[DFT (r2SCAN)] Ba2FeO4 [I4/mmm]: D_calc = 6.28 g/cm^3, decomposition energy ΔEd (compound minus competing phases) = 15 meV per atom, E_coh per atom = 5.31 eV/atom, D(EF) = 0.11 per eV per atom
[an optimally tuned hybrid with spin-orbit coupling] Mg3SiTe [R-3m]: computed electronic band gap = 1.19 eV